First-principles data

compound & space group & system & method & lattice parameter a [Å] & unit-cell parameter c [Å] & doped-site bond distance d_avg, averaged over the 10 nearest neighbours [Å] & volumetric strain based on volume per atom [%] \\
\hline
FeAlGe & P4/nmm & Ga_Al, 1/8 substitution & PBEsol & 3.919 & 5.460 & 2.658 & 0.073 \\